Simulation summary

When Si: the Si(001) surface with 1 Ge and 3 O added, and 1 Si removed, structure 127378 is calculated with r²SCAN, the total energy change from the initial state is -5.09 eV.
We ran PBEsol on GaN: GaN with 1 C, 1 Mg and 1 H added, and 1 Ga and 2 N removed, structure 68c861 and found that its total energy change from the initial state is -0.95 eV.